Computed values

HSEsol run on LiAl(CN₂)₂ (Pbcn, no. 60) finished: volume = 9.7 Å3/atom